| Formula | Symmetry | Method | Calculated electronic band gap [eV] |
|---|---|---|---|
| hexagonal AlC2Nb3 | P6_3/mmc | PBEsol+DMFT | 0.00 |